Calculations on the gas-phase protolysis Ru(MeCp)2 + HCOOH → Ru(HCOO)(MeCp) + MeCpH (MeCpH: 1-methylcyclopentadiene) with ωB97X-D3(BJ) yield a length of the newly formed Ru–O bond in the first product of 2.17 Å, a Mayer's bond order for the new ruthenium-oxygen bond in the first-listed product of 0.78, a Hirshfeld partial charge on the Ru atom of the first product of 0.37 e, a new H–C bond length in the second product of 1.11 Å and a Mayer bond order of the second product's new hydrogen–carbon bond of 0.92.